First-principles data

zircon (ZrSiO4), cerium incorporated on the zirconium sublattice; DD-RSH-CAM (remark: this charge state isn't settled); Ce–O nearest-neighbour bond length for charge +2: 2.13 Å; off-center displacement of Ce (charge state +2): 0.24 Å; Ce–O nearest-neighbour bond length for charge +1: 2.19 Å; off-center displacement of Ce (charge state +1): 0.09 Å; Ce–O nearest-neighbour bond length for charge 0: 2.23 Å; off-center displacement of Ce (charge state 0): 0.00 Å